DFT results

- amorphous Hf2Si2O5N2, reaction Hf-N + HF → Hf-F + H-N of one molecule with one Hf-N bond, at one 2.12 Å bond picked for a low product, with the attacked Hf bonded to 3 N and 3 O, and the leaving N to 2 Si and 1 Hf at angles of 121° and 123° to the bond, in the product: r2SCAN+rVV10 (remark: a learned potential made the glass; other bonds change too; the molecule splits at another bond first; the attacked bond doesn't fully break) partial charge of the attacked hafnium from Bader analysis 2.57 e, atoms-in-molecules (AIM) net charge of the leaving nitrogen -1.97 e, Bader charge on the F atom of the molecule -0.81 e, QTAIM charge of the transferred H atom 0.45 e